compound & symmetry & system & theory & result \\
\hline
Ir$_{2}$RhPt & #119 & - & SevenNet-0 (machine-learned potential) & V/N 14.7 Å^3/atom \\
Hf2CoP & Amm2 & - & DFT (PBEsol) & isotropic Poisson ratio (VRH) 0.297; longitudinal sound velocity v$_{l}$ (polycrystalline) 4.974 km/s; polycrystalline shear wave velocity 2.674 km/s; θ$_{D}$^el 355.5 K \\
Mg3CdO4 & P3m1 & on the lattice of Mg3ZnO4 & rMS-RPBEl & computed E$_{g}$^dir 1.494 eV \\
In$_{2}$GaSb$_{3}$ & #156 & - & PET-OMat-S (machine-learned potential) & arithmetic mean of the Voigt and Reuss shear moduli 18.78 GPa; VRH Young's modulus 48.29 GPa; elastic modulus C$_{11}$ 66.21 GPa; elastic modulus C$_{12}$ 25.62 GPa; elastic modulus C$_{13}$ 20.00 GPa; elastic modulus C$_{33}$ 74.40 GPa \\